| crystal | symmetry | theory | result |
|---|---|---|---|
| Y8SnAs3Te4 | R-3m | r2SCAN+rVV10 | interband ε2 (3 eV) 8.3; interband ε2 (5 eV) 9.9 |
| Sc4Ir3Pt | P4/mmm | DFT (r2SCAN) | interband ε2 (0.5 eV) 78; interband ε2 (0.75 eV) 59; interband ε2 (1 eV) 45; interband ε2 (1.25 eV) 34; interband ε2 (1.5 eV) 20; interband ε2 (2 eV) 9.9 |
| tantalum carbide Ta₃C | Pmmn, #59 | DFT (r2SCAN) | interband ε2 (0.5 eV) 37; interband ε2 (0.75 eV) 30; interband ε2 (1 eV) 35; interband ε2 (1.25 eV) 33; interband ε2 (1.5 eV) 27; interband ε2 (2 eV) 23 |
| mercury indium telluride HgIn₂Te₂ | P2₁/m, #11 | r2SCAN+rVV10 | interband ε2 (3 eV) 14; interband ε2 (5 eV) 6.6 |
| FeCo4Ir | P4/mmm | DFT (r2SCAN) | interband ε2 (3 eV) 20; interband ε2 (5 eV) 5.8 |
| Sr2Pd6InSb | C2/m | DFT (r2SCAN) | interband ε2 (0.5 eV) 43; interband ε2 (0.75 eV) 36; interband ε2 (1 eV) 29; interband ε2 (1.25 eV) 19; interband ε2 (1.5 eV) 20; interband ε2 (2 eV) 18 |
| MoNi6Al | P4/mmm | DFT (r2SCAN) | interband ε2 (0.5 eV) 48; interband ε2 (0.75 eV) 62; interband ε2 (1 eV) 51; interband ε2 (1.25 eV) 49; interband ε2 (1.5 eV) 52; interband ε2 (2 eV) 35 |
| potassium cadmium fluoride K₃Cd₄F₁₂ | Im3̄, #204 | DFT (r2SCAN) | interband ε2 (0.5 eV) 0.84; interband ε2 (0.75 eV) 0.23; interband ε2 (1 eV) 0.09; interband ε2 (1.25 eV) 0.23; interband ε2 (1.5 eV) 0.41; interband ε2 (2 eV) 0.28 |